First-principles data

cadmium lead zinc oxide (CdPb₂ZnO₄) [Imm2], at 5 GPa; r2SCAN; average volume per atom 15.9 Å^3/atom
Ni₂GeO₄ [Fd-3m], at 7.5 GPa; mBEEF; average volume per atom 9.7 Å^3/atom